DFT results

SrCu (11-20) (R-3m, rhombohedral), 4.3 Å film by DFT-r2SCAN → surface energy 0.66 J/m2
Ag2HgSiSeTe3 (Cm), (010) surface, 4.4 Å film by HISS (remark: doubtful: it includes the strain energy of another functional's geometry) → surface energy 0.25 J/m2
Mg₂ScPd (110) (F-43m, cubic), 4.7 Å film by DFT-r2SCAN → surface energy 1.02 J/m2
Hf₃RhCo₂ (010) (Cmmm, orthorhombic), 13.4 Å film by DFT-PBEsol → surface energy 1.93 J/m2
CaSnTeO₆ (11-20) (P312, trigonal), 7.9 Å film by r2SCAN+D3(BJ)-ATM (remark: doubtful: it includes the strain energy of another functional's geometry) → surface energy 1.61 J/m2
MgCdZn₂Te₄ (11-20) (P3m1, trigonal), 4.4 Å film by DFT-PBEsol → surface energy 0.25 J/m2
SmNi2B2C (I4/mmm), (100) surface, 7.2 Å film by DFT-HSE06 (remark: doubtful: it includes the strain energy of another functional's geometry) → surface energy 1.88 J/m2
AuSnSb (001) (Pbca, orthorhombic), 19.7 Å film by DFT-PBEsol → surface energy 0.63 J/m2
Rb₃CrH₆ (110) (Fm-3m, cubic), 6.2 Å film by DFT-r2SCAN → surface energy 0.31 J/m2
BeAg₂SnSe₄ (100) (I-4, tetragonal), 11.8 Å film by DFT-PBEsol → surface energy 0.65 J/m2
Ba₂SrWO₆ (010) (C2/m, monoclinic), 12.0 Å film by DFT-HSE06 → surface energy 0.83 J/m2
Pb₄GeTe₅ (110) (I4, tetragonal), 7.1 Å film by DFT-HSE06 → surface energy 0.23 J/m2